Simulation summary

CdCN2 (R-3m) | optB88-vdW (remark: doubtful: it includes the strain energy of another functional's geometry) | formation energy -0.05 eV/atom
CdSiN2 (I-42d) | PBEsol+D3(BJ) | formation energy -0.76 eV/atom
GaAl2B2As5 (R3m) | revTPSS (remark: doubtful: it includes the strain energy of another functional's geometry) | formation energy -0.05 eV/atom
NbIr2Al (Fm-3m) | r²SCAN | formation energy -0.57 eV/atom